DFT results

When the (001) surface of Li2TiF6 (P42/mnm) (13.4 Å film) is calculated with PBEsol, the mean distance to the nearest neighbour is 1.888 Å, the distance between the film's outermost nuclei is 11.60 Å and the shortest distance between two atoms is 1.855 Å. We ran PBEsol on a (11-20) slab of AgAl intermetallic (P-6m2, hexagonal) (8.8 Å film) and found that its mean distance to the nearest neighbour is 2.676 Å, its distance between the film's outermost nuclei is 7.153 Å and its shortest distance between two atoms is 2.639 Å.